DFT results

| crystal | symmetry | system | theory | remark | result |
|---|---|---|---|---|---|
| Cs2PtHgBr6 | I4/mmm | V_Br⁰ (next to 1 Pt), pure-element reservoirs, 30-atom supercell | DFT (PBEsol) | - | E_f 1.84 eV |
| LiSrP | P-6m2 | La_Sr, 1 in every 8 substituted | DFT (PBEsol) | - | substitution energy E_sub -0.18 eV |
| NbV2Ga2 | P4/mbm | neutral vanadium-on-niobium antisite, pure-element reservoirs, 30-atom supercell | DFT (LDA) | doubtful: it includes the strain energy of another functional's geometry | E_f 0.60 eV |
| Co2Pd3Ni | P3m1 | (11-20) slab, slab thickness = 6.6 Å | DFT (r2SCAN) | - | magnetic moment per atom 0.96 μB per atom |
| Pt4S3Se5 | Cm | 2D slab, 2 monolayers | HISS | - | theoretical minimum direct energy gap 1.800 eV |
| MoPO4 | Cmcm | Mo_i⁰, 48-atom supercell | hybrid DFT (HSE06) | not the ground state; doubtful | theoretical largest eigenvalue gap in the neighborhood of the Fermi level 0.709 eV; theoretical energy gap between occupied and unoccupied states 0.553 eV; cell spin magnetic moment 18 Bohr magnetons; maximum spin magnetic moment on a single atom 2.601 Bohr magnetons |
| Y2PtTe | - | thin (11-20)-oriented layer, approximately 12 Å thick, indexed in the ordered unit cell, with Pd on the outermost Pt sites | hybrid DFT (HSE06) | doubtful: the average over energy may be far from the value at the Fermi level itself, and can even change the other way | D(E) averaged from about 0.2 eV below to about 0.2 eV above EF 0.262 states/eV per atom |
| Sr2Mn4SiGe3 | Amm2 | - | DFT (r2SCAN) | - | magnetic moment per atom 1.58 μB per atom |
| Be2CdSe3 | Fdd2 | - | hybrid DFT (HSE06) | - | volume per atom 20.4 Å^3/atom |
| CsH2I | Pmmn | Cl substituting for I, 1 in 8 | HSE06+SOC | - | theoretical largest eigenvalue gap in the neighborhood of the Fermi level 5.142 eV; theoretical energy gap between occupied and unoccupied states 5.142 eV |
| ferroelectric RbH2PO4 | - | V_Rb⁰, 32-atom supercell | MVS | - | theoretical largest eigenvalue gap in the neighborhood of the Fermi level 6.441 eV; theoretical energy gap between occupied and unoccupied states 0.000 eV |
| YZn2Ga | - | (10-10) film, about 7 Å thick (on the ordered crystal's own axes) | WC | - | work function Φ 3.18 eV |